Within PET-OMat-S (machine-learned potential), CoNi4Cu2 in No. 12 is found to have a polycrystalline shear wave velocity of 2.993 km/s and a Debye temperature from elastic constants of 447.6 K.

Al4P3As in No. 156 was studied in GGA-PBEsol, where its polycrystalline shear wave velocity equals 3.947 km/s and its Debye temperature from elastic constants equals 474.3 K.

La4Pt2Pd2As3P in No. 44 was studied in MACE-MPA-0 (machine-learned potential), where its polycrystalline shear wave velocity equals 1.979 km/s and its Debye temperature from elastic constants equals 234.2 K.

Ti4RhCo in P4/mmm was studied in GGA-PBEsol, where its polycrystalline shear wave velocity equals 3.411 km/s and its Debye temperature from elastic constants equals 467.0 K.

Cu4ZnCdGe2Se8 in Amm2 was studied in PET-OMat-S (machine-learned potential), where its polycrystalline shear wave velocity equals 2.125 km/s and its Debye temperature from elastic constants equals 248.1 K.

Within PET-OMat-S (machine-learned potential), Hg2Zn3SeS2Te2 in No. 8 is found to have a polycrystalline shear wave velocity of 1.821 km/s and a Debye temperature from elastic constants of 202.1 K.

Within PET-OMat-S (machine-learned potential), Hf3ZrTi4Pd4 in No. 107 is found to have a polycrystalline shear wave velocity of 2.276 km/s and a Debye temperature from elastic constants of 290.2 K.

Within EAM (force field), Ta6Cu3Pd in No. 38 is found to have a polycrystalline shear wave velocity of 1.762 km/s and a Debye temperature from elastic constants of 233.1 K.

Ga2Al2S2Te3Se in No. 1 was studied in r²SCAN, where its polycrystalline shear wave velocity equals 2.133 km/s and its Debye temperature from elastic constants equals 231.1 K.

Mg2Zr2PdPt3 in No. 44 was studied in SevenNet-l3i5 (machine-learned potential), where its polycrystalline shear wave velocity equals 1.568 km/s and its Debye temperature from elastic constants equals 200.6 K.

Within SevenNet-0 (machine-learned potential), La4Fe4Si3Ge5 in No. 8 is found to have a polycrystalline shear wave velocity of 2.035 km/s and a Debye temperature from elastic constants of 255.4 K.

Within PET-MAD-S 1.6 (machine-learned potential), BeCd3Te2Se2 in Cmm2 is found to have a polycrystalline shear wave velocity of 1.869 km/s and a Debye temperature from elastic constants of 204.2 K.

SrCa3SiGe in No. 6 was studied in PET-OMat-S+D3(BJ) (machine-learned potential), where its polycrystalline shear wave velocity equals 2.746 km/s and its Debye temperature from elastic constants equals 298.6 K.

Within PET-OMat-S (machine-learned potential), MnPdCo3Ni3 in No. 6 is found to have a polycrystalline shear wave velocity of 2.783 km/s and a Debye temperature from elastic constants of 408.6 K.

Within GGA-PBEsol, Sc2AlIn3N6 in P31m is found to have a polycrystalline shear wave velocity of 3.202 km/s and a Debye temperature from elastic constants of 442.6 K.

Within GGA-PBEsol, Ti3NbCo4Cu2 in No. 38 is found to have a polycrystalline shear wave velocity of 3.006 km/s and a Debye temperature from elastic constants of 427.2 K.